Calculated properties

Calculations on GaSb (#216) (uniaxial deformation normal to the (110) planes, Poisson effect suppressed) with RPBE (remark: not checked against measurements) yield an ideal strength in uniaxial strain (first peak of the true stress) of 8.20 GPa and an engineering tensile strain at the peak stress of 24 %.
With r²SCAN, we obtain for Rh (#225) (uniaxial deformation normal to the (110) planes, Poisson effect suppressed) (remark: not checked against measurements; run without spin, though a magnetic state lies lower at the highest stress; in r2SCAN an instability sets in before the peak) an ideal strength in uniaxial strain (first peak of the true stress) of 36.0 GPa, an engineering tensile strain at the peak stress of 45 % and a ratio of the ideal strength to the longitudinal modulus of 0.069.